DFT results

CuZrTe2 (P21/m) by r²SCAN+rVV10 → electrons per atom (filled shells, Te 5p) 4.5, band centre from the Fermi level (filled shells, Te 5p) -3.52 eV
Ba4InGa (P4/mmm) by r²SCAN+rVV10 → nearest neighbours (Ba–Ga) 3.48 Å, nearest neighbours (Ba–In) 3.60 Å
La3BiNTe (P21/m) by r²SCAN+rVV10 → interband ε2 (0.5 eV) 13, interband ε2 (0.75 eV) 7.4, interband ε2 (1 eV) 4.1, interband ε2 (1.25 eV) 3.5, interband ε2 (1.5 eV) 3.6, interband ε2 (2 eV) 6.1
Li4Mn3Sb(PO4)4 (P1), Sb-121 Moessbauer spectrometry by r²SCAN → isomer shift against InSb (Sb) -6.95 mm/s, quadrupole coupling (Sb) 25.43 mm/s, field gradient Vzz (Sb) -58.0 ×10²¹ V/m², field gradient's asymmetry (Sb) 0.51